Computed values

Compound & Symmetry & System & Method & Remark & Defect formation energy [eV] \\
\hline
BiBa$_2$SbO$_4$Cl$_2$ & Amm2 & neutral antisite Bi on the Ba sublattice (site 2 of 2), 30-atom cell, chemical potentials of the pure elements & r2SCAN meta-GGA & - & 6.3 \\
SnInAg$_6$ & P4/mmm & neutral antisite In on the Ag sublattice (next to 8 Ag and 4 In), 32-atom cell, chemical potentials of the pure elements & DFT (PBE) & doubtful & 0.3 \\
Al4PAs3 & Pmm2 & neutral As-on-Al antisite (next to 4 As), 32-atom cell, from the pure elements & DFT-LDA & doubtful: it includes the strain energy of another functional's geometry & 2.2 \\
Ga$_2$InSbAs$_2$ & P3m1 & neutral Ga self-interstitial, 24-atom cell, chemical potentials of the pure elements & DFT (PBE) & doubtful: it includes the strain energy of another functional's geometry & 2.1 \\